[RPBE//r2SCAN+rVV10] fluorinated anatase TiO2(001), with 4.7 terminal F per nm², etch step HF(g) → F (on 1 Ti) + H (on 1 O) (HF splitting its H-F bond, starting over Ti and O), A = 1.28 nm² per surface cell (remark: not checked against measurements; other bonds change too): energy of the same dissociation (from the separated reactants to its lowest product found, which may be bonded otherwise than in the equation) = -0.31 eV